DFT results

## tetragonal intermetallic InAl2 (I4/mmm)
PBEsol results
electronic density of states near the Fermi level (within about 0.2 eV): 0.415 states/eV per atom
mean Fermi speed: 11.74 10⁵ m/s

## hexagonal intermetallic Pd2AgCu2In (P-6m2)
LDA+SOC results
electronic density of states near the Fermi level (within about 0.2 eV): 0.362 states/eV per atom

## tetragonal intermetallic CaAu2Sn7 (I4/mmm), +2.25% uniaxial strain along [001]
MS0 results
electronic density of states near the Fermi level (within about 0.2 eV): 0.398 states/eV per atom

## trigonal TiHf2SSe5 (P3m1)
vdW-DF3-opt1 results
electronic density of states near the Fermi level (within about 0.2 eV): 0.124 states/eV per atom

## tetragonal intermetallic SrZn2Ga2 (P4/nmm)
BEEF-vdW results
electronic density of states near the Fermi level (within about 0.2 eV): 0.348 states/eV per atom

## monoclinic Lu6CN2 (C2/m)
HSE06 results
electronic density of states near the Fermi level (within about 0.2 eV): 0.410 states/eV per atom

## hexagonal tin ditelluride (P6_3mc), -3% biaxial strain in the (0001) plane, other dimensions held
LDA results
remark: doubtful: it relaxed to a cell whose proportions differ from the given one's by over 8%
electronic density of states near the Fermi level (within about 0.2 eV): 0.509 states/eV per atom
E_strained − E_unstrained: 19.70 meV atom⁻¹
mean in-plane normal stress in the tension-positive convention: -3.792 GPa

## AuAg5 (C2/m), at 16 GPa
LDA results
electronic density of states near the Fermi level (within about 0.2 eV): 0.239 states/eV per atom

## tetragonal intermetallic HfPd8 (I4/mmm)
r2SCAN results
electronic density of states near the Fermi level (within about 0.2 eV): 0.866 states/eV per atom

## Ni2Ag2In5Bi (P3m1), +3% biaxial strain in the (0001) plane
optB88-vdW results
electronic density of states near the Fermi level (within about 0.2 eV): 0.475 states/eV per atom

## hexagonal intermetallic ZrPtIn (P-62m)
LDA results
electronic density of states near the Fermi level (within about 0.2 eV): 0.327 states/eV per atom

## tetragonal intermetallic ZrAu4 (I4/m)
r2SCAN+SOC results
electronic density of states near the Fermi level (within about 0.2 eV): 0.355 states/eV per atom

## O (I4/mmm), at 4 GPa, started as I4/mmm
r2SCAN+D3(BJ) results
electronic density of states near the Fermi level (within about 0.2 eV): 0.354 states/eV per atom
mean Fermi speed: 6.030 10⁵ m/s

## hexagonal titanium aluminum carbide Ti5AlC2 (P-6m2)
MVS results
electronic density of states near the Fermi level (within about 0.2 eV): 0.398 states/eV per atom

## cubic intermetallic NbPt3 (Pm-3m), +1.5% uniaxial strain along [001], other dimensions held
LDA results
electronic density of states near the Fermi level (within about 0.2 eV): 1.395 states/eV per atom
mean Fermi speed: 2.451 10⁵ m/s

## Co2Sn3Pb (Fmm2)
optB86b-vdW results
electronic density of states near the Fermi level (within about 0.2 eV): 0.566 states/eV per atom